With HSE, we obtain for Mg_Hf–W_Hf in ordered Hf0.5Zr0.5O2 [Pc] (atomically ordered alloy, global-minimum geometry for each charge state q) (remark: not checked against measurements) a V_rel (q = 0) of -3.1 Å3, a strain derivative of the formation energy in charge state 0 under tensile biaxial strain in the (001) plane of 55 meV/% and a formation energy change per unit tensile strain under [100] uniaxial stress, defect charge 0 of 0 meV/%.
With harmonic transition-state theory on r²SCAN+rVV10//rev-vdW-DF2, we obtain for the reaction HF* → F* + H* on Si-terminated MnP-type RhSi(011) (axes b < a < c) precovered with 10.1 F per nm² (supercell area of 1.58 nm²) (remark: the same calculation in rev-vdW-DF2 missed its lab check on clean surfaces' barriers; the layer has a lower arrangement that the search missed; the surface itself rearranges; counts from the reactant's rearranged layer; the top may be too high, as its layer is in a higher form than the reactant's; may include a further rebuilding of the surface; any barrier to entering the layer is left out) a log10 γ (reaction probability per gas-phase collision with the surface, no blocking by the layer, 300 °C) of -1.8.
Calculations on Cu randomly substituted for Ta in TaC [Fm-3m] (concentration 24% on the tantalum sublattice, 12.0 per 100 sites overall) with r²SCAN on PBEsol geometries (remark: not fully relaxed) yield a N(EF) of 0.35 states/(eV atom).
With HSE06 on r²SCAN geometries, we obtain for a Ga atom (bonded to 4 O at 1.82 to 1.93 Å) in amorphous In-Ga oxide (In:Ga = 1:2) (defect-free, quenched sample 3) (remark: such values missed their lab check; a learned potential made the glass) a ⁷¹Ga QCC (C_Q) of -19.0 MHz.
Calculations on Si_Al–H_i in α-Al2O3 [R-3c] (M_tot = 0 μ_B at q = +2, M_tot = 1 μ_B at q = +1) with DD-r²SCAN (remark: it has rearranged away from the named sites; one charge is never the lowest (negative U); the pair isn't bound at some charges; one vibration describes it poorly; from an extrapolated curve; such values missed their lab check) yield a Huang–Rhys factor in charge state +1, starting from the geometry of charge state +2 of 59.
With r²SCAN, we obtain for interstitial Ni in zinc-blende GaAs [F-43m] (in its lowest form at each charge) (remark: one charge would lose its carrier to a band) a (+/0) CTL above the VBM of -0.05 eV, a pressure dependence of the (+1/0) level above EV, d(ET − EV)/dP of 4 meV/GPa and a ∂(E_CBM − ε(+1/0))/∂P of 106 meV/GPa.
Calculations on dissociative ionization of gaseous B(CF3)2 by electron impact to give B(CF3) + CF3⁺ + 2 e⁻ with CCSD(T)//ωB97X-D3(BJ) (remark: not checked against measurements) yield a reaction threshold energy from thermochemistry at 0 K of 12.15 eV.
Calculations on the gas-phase dissociative electron attachment e⁻ + BH(iPr)2 → BH(iPr)⁻ + iPr with B2GP-PLYP-D3(BJ)//ωB97X-D3(BJ) (remark: not checked against measurements; a ground state's spin is unsure) yield a reaction threshold energy from thermochemistry at 0 K of 4.00 eV.
Calculations on F on O's site next to Sr on Hf's site in HfO2 [Pca21] (charge 0, spin 1/2, on the O site with 3 Hf at a mean 2.10 Å, about C1 symmetry, nucleus: F with 2 Hf at 2.09 to 2.18 Å and 1 Sr at 2.44 Å, part of the defect, 3.4 Å from the atom with the most spin) with PBEsol on HSE06 geometries (remark: this charge is never the stable one; the electron may be partly the host's own) yield a net unpaired spin inside the atomic Voronoi polyhedron of 0.000 electrons.
Calculations on In_P near the interface of pseudomorphic In0.5Ga0.5As on InP(001) (distance from interface 1 into InP = 5.2 Å, 4 bonds to In) with TASK (remark: one site in one model; one charge is only metastable; not converged with the cell's size; the same calculation in HSE06 missed its lab check) yield a +2/+1 CTL relative to the In0.5Ga0.5As VBM of -0.44 eV.
With G0W0@ωB97X-D3(BJ)//ωB97X-D3(BJ), we obtain for gaseous TaCl5(NMe3) (name: pentachloro(trimethylamine)tantalum) (remark: not checked against measurements) an electron binding energy of occupied level 7, numbered downward from the highest with degenerate levels taken together of 12.5 eV, an electron binding energy of occupied level 8, numbered downward from the highest with degenerate levels taken together of 13.0 eV, an electron binding energy of occupied level 9, numbered downward from the highest with degenerate levels taken together of 13.4 eV, an electron binding energy of occupied level 10, numbered downward from the highest with degenerate levels taken together of 13.8 eV, an electron binding energy of occupied level 11, numbered downward from the highest with degenerate levels taken together of 13.9 eV and an electron binding energy of occupied level 12, numbered downward from the highest with degenerate levels taken together of 14.2 eV.
Calculations on Ni_i in bixbyite In2O3 [Ia-3] (charge state +2, 2 unpaired electrons, free-carrier scattering neglected, defect concentration 1 × 10²⁰ cm⁻³, T = 300 K, RTA) with PBEsol (partly with r²SCAN force constants) + T-matrix and Boltzmann transport (remark: the same calculation in r2SCAN missed its lab check on dopants that give free carriers; the defect's scattering is probably a little low; leaves out scattering by the defect's spin or reorientation) yield a phonon frequency at 50% cumulative lattice thermal conductivity of 1.2 THz and a phonon mean free path at 50% cumulative thermal conductivity of 150 nm.
Calculations on the gas-phase formation of ZnHCl and SiCl(CH3)3 from ZnCl2 and SiH(CH3)3 via ligand exchange with PBE0-D3(BJ)//ωB97X-D3(BJ) (remark: not checked against measurements) yield a Δ‡H at 298 K (singlet PES, referenced to separated reactants) of 66.6 kJ mol⁻¹.
With r²SCAN, we obtain for Mg_Si at the 60° perfect dislocation in Si [Fd-3m] (Burgers vector 1/2⟨110⟩, line along ⟨110⟩, glide plane (111), core structure: glide set, with a 5/7 ring and its core atoms paired along the line, one defect per 15.4 Å of line) (remark: this method missed its lab check) a binding energy to the dislocation in charge state +1 (positive = attractive) of 1.86 eV, a binding energy to the dislocation in charge state 0 (positive = attractive) of 1.85 eV and a binding energy to the dislocation in charge state -1 (positive = attractive) of 1.62 eV.
Calculations on the reaction Hf-O + HBr → Hf-Br + H-O of one molecule with one Hf-O bond in amorphous phase of Hf2Si2O5N2 (at one 2.02 Å bond picked for a low transition state, with the attacked Hf bonded to 3 O and 2 N, and the leaving O to 1 Si and 1 Hf at an angle of 104° to the bond, in the product) with r²SCAN+rVV10 (remark: a learned potential made the glass; the attacked bond doesn't fully break) yield a q_Bader(attacked Hf) of 2.51 e, a partial charge (Bader) on the leaving O of -1.49 e, a net atomic charge of the molecule's Br from Bader analysis of -0.66 e and a transferred-H Bader charge of 0.66 e.
With r²SCAN+rVV10, we obtain for polar orthorhombic (Pca21) HfO2 with In on 6.25% of the cation sites and compensating vacancies on 1.56% of the O sites (clamped to the polar phase's (001) plane at +2% biaxial strain, in its own lowest orientation, one quasi-random Hf30In2O63 cell) (remark: not checked against measurements) a pseudocubic short-axis length of 4.970 Å, an intermediate pseudo-cubic cell parameter of 5.129 Å and a long-axis lattice parameter of the pseudocubic cell of 5.337 Å.
Calculations on the band of the symmetric N-H stretch of weakly hydrogen-bonded NH2 bonded to Si (one mode per cell) at the reacting site after the step N-H* + HfCl4 → N-HfCl3* + HCl on β-Si3N4(10-10) with NH2 and NH coverages of 4.5 and 4.5 nm⁻² (1.3 nm² surface cell) with GGA-PBEsol (remark: the product may have lower forms) yield a mean length of the bonds involved in the stretch of 1.030 Å.
With r²SCAN, we obtain for an O atom (bonded to 1 In and 2 Ga; 2.92 Å from the defect) at an O vacancy (charge 0; the missing O was bonded to 2 In and 2 Ga; nearest metals Ga at 1.6 Å, Ga at 1.7 Å, In at 2.6 Å, In at 2.8 Å and Ga at 3.4 Å) in amorphous In-Ga mixed oxide with a molar In-to-Ga ratio of 2:1 (remark: such values missed their lab check; a learned potential made the glass; includes a lasting rearrangement of the glass; the sign means little, as η is near 1) an electric quadrupole coupling constant C_Q of the O-17 nucleus of 2.31 MHz and an asymmetry parameter of the nuclear quadrupole interaction of 0.91.
With PBEsol ΔSCF on r²SCAN+rVV10 geometries, we obtain for a Si atom (in C3H9O4Si; bonded to 2 O and C, and to O of the surface) of the adsorbed product of the step O-SiMe2(OMe)* + O3 → O-SiMe(OMe)(OOOMe)* (earlier: SiMe2(OMe)2 binds at O-H and loses OMe as MeOH) on α-cristobalite SiO2(101) slab with single (Q3) silanols at a coverage of 4.9 nm⁻² (adsorbed at an areal density of 0.61/nm²) (remark: not checked against measurements; the product may have lower forms) a core-level Si 2p3/2 binding-energy shift (relative to Si bonded to 2 O and 2 C in gaseous SiMe2(OMe)2) of 1.20 eV.
With rev-vdW-DF2, we obtain for Co(CH3C(O)CC(CH3)O)(acac) adsorbed on Co/Si-terminated CoSi2(110) (acac: acetylacetonate) a total net Bader charge summed over the adsorbate atoms of -2.58 e, a Δφ on adsorption at 1.62 nm² per adsorbate of -0.69 eV and a top harmonic vibrational frequency of the adsorbed species of 3057 cm^-1.
Calculations on a freestanding (110)-oriented rutile GeO2 (P42/mnm) film 6 cation layers thick (2×1 cell with bare faces: 1 Hf substituted for Ge, 36 Å² cell, dopants in the central layers) with PBEsol on r²SCAN+rVV10 geometries (remark: not checked against measurements) yield a solution energy (taking up monoclinic HfO2 and giving off rutile GeO2) of 1.516 eV per Hf and a magnitude of the doping-induced change in the vacuum-level step of 0.04 eV.
With RPBE, we obtain for fluorine diffusing through bulk rhodium (remark: the same calculation in r2SCAN missed its lab check) an energy of substitutional F relative to the lowest-energy F configuration there of 0.00 eV, an energy of the F_Rh–v_Rh pair above the most favourable F configuration there of 0.68 eV and an E(F_i) − E(most stable F state there) of 1.52 eV.
Calculations on an O atom (bonded to 1 In, 1 Ga and 1 Zn; 2.88 Å from the defect) at an O vacancy holding one H (charge -1; as H on metal; the missing O was bonded to 1 In, 2 Ga and 1 Zn; nearest metals Ga at 1.6 Å, Ga at 1.8 Å, Zn at 2.5 Å, In at 2.8 Å and Ga at 3.3 Å) in amorphous In-Ga-Zn oxide (In:Ga:Zn = 2:3:1) with LAK on r²SCAN geometries (remark: such values missed their lab check; a learned potential made the glass; metals trap two of the electrons, and in HSE06 such forms are almost never as stable as charge +1) yield an electric quadrupole coupling constant C_Q of the O-17 nucleus of -4.90 MHz.
With r²SCAN, we obtain for a Zn atom (bonded to 4 O; 3.71 Å from the defect) at an O vacancy holding one H (charge -1; as H on metal; the missing O was bonded to 3 In and 1 Zn; nearest metals In at 2.1 Å, In at 2.1 Å, In at 2.4 Å, Zn at 2.4 Å and Zn at 3.0 Å) in InGaZnO4 (amorphous) (remark: not checked against measurements; a learned potential made the glass; it may ionize in a larger cell; metals trap two of the electrons, and in HSE06 such forms are almost never as stable as charge +1; without the cell's charged background, about 0.2 eV higher per unit of positive charge; with the core hole its sign may differ) an initial-state Zn 1s core-level shift (CLS) from the mean Zn binding energy in the defect-free film of -0.33 eV and a Zn 1s BE shift (initial state only, same atom, defective minus pristine) of 0.18 eV.